Crystal, Symmetry, System, Functional, Result
LaMn2Ge2, I4/mmm, (103) surface, r2SCAN, WF 3.64 eV
orthorhombic BaF₄Zn, Cmc2₁, -, rev-vdW-DF2, theoretical density 5.14 g/cm³; E_compound − E_competing phases 2 meV/atom